Calculated properties

Crystal & Symmetry & Case & Theory & Remark & Result \\
\hline
the reaction Mo(acac)3(g) + 3/4 (CH3)2NNH2(g) → Mo(s) + 3/4 CH3NCH2(g) + 45/8 C2H4(g) + 3 CO2(g) + 3/4 HCN(g) & - & acac: acetylacetonate & ωB97M-V with measured sublimation enthalpies & this method missed its lab check & reaction enthalpy at 298 K 4.52 eV \\
monoclinic HfO$_{2}$(-111) chlorinated to 2.3 terminal and 6.9 bridging Cl per square nanometre & - & etch step *HfCl2 + *O + HF(g) + HF(g) → *HfCl2-F + *O-H + HF(g) (HF splitting its H-F bond over HfCl2 and O, with a second HF as the proton's relay), at a site where one Hf atom starts bonded to O at 1.98, O at 2.03, O at 2.06, O at 2.17, O at 2.31, Cl at 2.42, Cl at 2.73 Å, 1.31 nm² cell & transition-state theory on HSE06-D3(BJ)//r2SCAN+rVV10 & not checked against measurements; a higher saddle may lie on the way; includes the strain of a crowded layer & log10 of the rate constant of crossing the barrier in s⁻¹ (from the adsorbed state, 25 °C) -13.4; log10 of the rate constant of crossing the barrier in s⁻¹ (from the adsorbed state, 250 °C) -3.3; log10 of the rate constant of crossing the barrier in s⁻¹ (from the adsorbed state, 600 °C) 2.1 \\
FSG (SiOF) with 7 at.% F (modeled as Si$_{36}$F$_{8}$O$_{68}$) & - & reaction Si-O + NH3 → Si-NH2 + H-O of one molecule with one Si-O bond, single typical site: bond length 1.62 Å, Si under attack with 4 O neighbors, departing O with 2 Si neighbors and a bond angle of 150° & r2SCAN on r2SCAN+rVV10 geometries & not checked against measurements; the glass is a bond-switching model & energy of the molecule beside the bond before it reacts (relative to the free gas and the empty glass) -0.17 eV \\
Ta2Be & I4/mcm & r2SCAN structure & r2SCAN+SOC + Boltzmann transport with a constant mean free path & the same calculation in r2SCAN missed its lab check & apparent carrier density from the size of the mean Hall coefficient at 295 K 2.17 ×10²² cm⁻³; Hall mobility at 295 K per nm of mean free path 2.35 cm²/(V s) \\